Simulation summary

Within r²SCAN, an O atom (bonded to 3 In and 1 Zn; 2.99 Å from the defect) at an O vacancy holding one H (charge -1; as H on metal; the missing O was bonded to 2 In, 1 Ga and 1 Zn; nearest metals Ga at 1.8 Å, Zn at 1.9 Å, In at 2.3 Å, In at 3.5 Å and In at 3.6 Å) in a-InGaZnO4 obtained at a quenching rate of 270 K ps⁻¹ (remark: not checked against measurements; a learned potential made the glass; metals trap two of the electrons, and in HSE06 such forms are almost never as stable as charge +1; includes a lasting rearrangement of the glass; without the cell's charged background, about 0.2 eV higher per unit of positive charge; with the core hole its sign may differ) is found to have an initial-state O 1s binding-energy shift (relative to its element's mean in the defect-free film) of -0.27 eV and an initial-state O 1s binding-energy shift (relative to the same atom without the defect) of 0.12 eV.
Within r2SCAN ΔSCF, a complex of a silicon-site vacancy and a phosphorus-on-silicon substitution in α-quartz SiO2 (charge -3, atom: O with 1 P at 1.46 Å, 1.5 Å from the defect) (remark: such values missed their lab check) is found to have a final-state (screening) part of the O 1s shift (relative to the perfect crystal) of -0.25 eV.